Calculated properties

[HSE06 on r2SCAN geometries] glassy InGaZnO4, In atom (bonded to 5 O; to 6 O without the defect; 2.47 Å from the defect) at an O vacancy holding one H (charge -1; as H on metal; the missing O was bonded to 3 In and 1 Zn; nearest metals Zn at 1.6 Å, In at 2.0 Å, In at 2.3 Å, In at 2.5 Å and Ga at 3.6 Å) (remark: such values missed their lab check, which had only other elements; a learned potential made the glass; metals trap two of the electrons, and in HSE06 such forms are almost never as stable as charge +1): C_Q (e²qQ/h) of ¹¹⁵In = -222 MHz